Calculated properties

## pristine Pt(111), surface Pt atom (bonded to 9 Pt, and to O of the adsorbate; 0.1 Å above the adsorbate-free surface's top heavy atom; one of 3 alike) beside the adsorbed product of the step MoO2Cl2 → MoOCl2* + O*, surface concentration Γ = 0.94 nm⁻²
PBEsol ΔSCF on r2SCAN+rVV10 geometries results
remark: its lab check passed, but had no case like this; the program warned about the relaxation's electronic state; the product may have lower forms
core-level Pt 4f7/2 binding energy (from the Fermi level, calibrated to one measured line): 71.23 eV
core-level Pt 4f7/2 binding-energy shift (relative to the substrate's own line): 0.17 eV